r2SCAN+rVV10 run on NiTe2(0001) [P-3m1] on top of KLaS2(0001) [R-3m] finished: shortest nearest-neighbour distance across the interface = 3.45 Å, interface dipole = 1.93 eV